Calculated properties

We ran HISS on a substitutional iridium impurity in diamond (carbon) (total magnetic moment 0 μB for q = +1 and 1 μB for q = 0) (remark: such values missed their lab check) and found that its vertical emission energy if radiative (electron capture at charge +1) is 2.25 eV, its vertical photoionization energy (electron release from charge 0) is 2.90 eV, its vertical emission energy if radiative (hole capture at charge 0) is 3.11 eV and its vertical photoionization energy (hole release from charge +1) is 3.77 eV.
We ran HISS on a scandium substitutional on silicon in 3C-carborundum (space group F-43m, no. 216) (total magnetic moment 0 μB for q = +1 and 1 μB for q = 0) (remark: the spin is unsure; may be a broken-symmetry spin state; such values missed their lab check) and found that its vertical emission energy if radiative (electron capture at charge +1) is 1.94 eV and its vertical photoionization energy (hole release from charge +1) is 0.82 eV.
We ran DD-r2SCAN on Sr on Hf's site next to a vacancy of O in monoclinic HfO2 (space group P21/c) (on the O site with 3 Hf neighbours at a mean 2.08 Å, net spin 1 μB at charge -1 and 0 μB at charge -2) (remark: such values missed their lab check) and found that its vertical emission energy if radiative (electron capture at charge -1) is 0.14 eV and its vertical photoionization energy (electron release from charge -2) is 2.14 eV.
We ran DFT (r2SCAN) on interstitial N in monoclinic ZrO2 (space group P21/c) (net spin 0 μB at charge +5 and 1 μB at charge +4, in a metastable form at charge +5) (remark: one charge is never the lowest (negative U); an unsure charge correction; one charge would lose its carrier to a band; such energies were too low in their lab check) and found that its vertical emission energy if radiative (electron capture at charge +5) is 2.98 eV.
We ran DFT (r2SCAN) on a pair made of a phosphorus substitutional on silicon and a missing silicon atom in alpha-quartz silicon dioxide (total spin moment of 1 μB in the -2 charge state and 0 μB in the -3 charge state, with a metastable structure in the -2 charge state) (remark: one charge is never the lowest (negative U); an unsure charge correction; less sure for a partly filled level; such energies were too low in their lab check) and found that its vertical emission energy if radiative (electron capture at charge -2) is 1.80 eV, its vertical photoionization energy (electron release from charge -3) is 3.55 eV, its vertical emission energy if radiative (hole capture at charge -3) is 3.06 eV and its vertical photoionization energy (hole release from charge -2) is 4.81 eV.
We ran HISS on an antimony substitutional on gallium in zinc-blende gallium(III) phosphide (space group F-43m, no. 216) (total magnetic moment 0 μB for q = +2 and 1 μB for q = +1) (remark: such values missed their lab check) and found that its vertical emission energy if radiative (electron capture at charge +2) is 0.90 eV, its vertical photoionization energy (electron release from charge +1) is 1.51 eV, its vertical emission energy if radiative (hole capture at charge +1) is 1.03 eV and its vertical photoionization energy (hole release from charge +2) is 1.65 eV.
When a manganese substitutional on titanium in rutile titania (total magnetic moment 3 μB for q = 0 and 4 μB for q = -1) is calculated with DFT (r2SCAN) (remark: depends on the cell's size; the host also self-traps holes; such energies were too low in their lab check), the vertical emission energy if radiative (hole capture at charge -1) is 0.57 eV and the vertical photoionization energy (hole release from charge 0) is 2.10 eV.
We ran hybrid DFT (HSE06) on a pair made of a silicon-on-nitrogen antisite defect and a hydrogen interstitial in beta-trisilicon tetranitride (space group P63/m, no. 176) (N site surrounded by 3 Si atoms averaging 1.74 Å away, m_tot(q = +1) = 1 μB, m_tot(q = 0) = 0 μB) (remark: one charge is never the lowest (negative U); such energies were too low in their lab check) and found that its vertical emission energy if radiative (electron capture at charge +1) is 3.00 eV, its vertical photoionization energy (electron release from charge 0) is 5.57 eV, its vertical emission energy if radiative (hole capture at charge 0) is 0.20 eV and its vertical photoionization energy (hole release from charge +1) is 2.77 eV.
When Ag on In's site in bixbyite In2O3 (space group Ia-3) (on the In site with 6 O neighbours at a mean 2.19 Å, net spin 1 μB at charge +1 and 0 μB at charge 0, in a metastable form at charge +1) is calculated with DD-r2SCAN (remark: such values missed their lab check), the vertical emission energy if radiative (electron capture at charge +1) is 1.60 eV and the vertical photoionization energy (electron release from charge 0) is 3.11 eV.
When Hg on Mg's site in MgO (space group Fm-3m) (net spin 1 μB at charge +1 and 0 μB at charge 0) is calculated with DD-r2SCAN (remark: such values missed their lab check), the vertical emission energy if radiative (electron capture at charge +1) is 5.49 eV, the vertical photoionization energy (electron release from charge 0) is 7.82 eV, the vertical emission energy if radiative (hole capture at charge 0) is 0.80 eV and the vertical photoionization energy (hole release from charge +1) is 3.14 eV.
When a pair made of a lanthanum substitutional on zirconium and a missing oxygen atom in ordered Hf0.5Zr0.5O2 (space group Pc, no. 7) (1Hf+2Zr-coordinated O site (mean 2.11 Å), net spin polarization 0 μB in the +1 charge state and 1 μB in the 0 charge state) is calculated with hybrid DFT (HSE06) (remark: such energies were too low in their lab check), the vertical emission energy if radiative (electron capture at charge +1) is 0.55 eV and the vertical photoionization energy (electron release from charge 0) is 2.77 eV.
When a platinum substitutional on indium in zinc-blende indium(III) phosphide (total magnetic moment 2 μB for q = +1 and 3 μB for q = 0) is calculated with HISS (remark: the spin is unsure; such values missed their lab check), the vertical emission energy if radiative (electron capture at charge +1) is 1.25 eV, the vertical photoionization energy (electron release from charge 0) is 1.59 eV, the vertical emission energy if radiative (hole capture at charge 0) is 0.14 eV and the vertical photoionization energy (hole release from charge +1) is 0.48 eV.
We ran hybrid DFT (HSE06) on P on O's site in β-Ga2O3 (space group C2/m) (on the O site with 3 Ga neighbours at a mean 1.91 Å, net spin 1 μB at charge +2 and 0 μB at charge +1, in a metastable form at charge +1) (remark: one charge is never the lowest (negative U); the host also self-traps holes; such energies were too low in their lab check) and found that its vertical emission energy if radiative (hole capture at charge +1) is 0.99 eV and its vertical photoionization energy (hole release from charge +2) is 3.32 eV.
We ran HISS on a copper interstitial in zinc-blende Si0.5Ge0.5 (chemically ordered alloy, total spin moment of 0 μ_B in the +1 charge state and 1 μ_B in the 0 charge state) (remark: such values missed their lab check) and found that its vertical emission energy if radiative (electron capture at charge +1) is 0.16 eV, its vertical photoionization energy (electron release from charge 0) is 0.19 eV, its vertical emission energy if radiative (hole capture at charge 0) is 1.16 eV and its vertical photoionization energy (hole release from charge +1) is 1.19 eV.
When an antimony substitutional on nitrogen in wurtzite aluminium nitride (total magnetic moment 2 μB for q = +2 and 1 μB for q = +1) is calculated with DFT (r2SCAN) (remark: the spin is unsure; such energies were too low in their lab check), the vertical emission energy if radiative (electron capture at charge +2) is 3.33 eV, the vertical photoionization energy (electron release from charge +1) is 4.56 eV, the vertical emission energy if radiative (hole capture at charge +1) is 0.35 eV and the vertical photoionization energy (hole release from charge +2) is 1.57 eV.
We ran hybrid DFT (HSE06) on a pair made of a gallium-on-arsenic antisite defect and a hydrogen interstitial in zinc-blende gallium(III) arsenide (total magnetic moment 0 μB for q = +1 and 1 μB for q = 0) (remark: the spin is unsure; such energies were too low in their lab check) and found that its vertical emission energy if radiative (electron capture at charge +1) is 0.65 eV, its vertical photoionization energy (electron release from charge 0) is 1.35 eV and its vertical photoionization energy (hole release from charge +1) is 0.70 eV.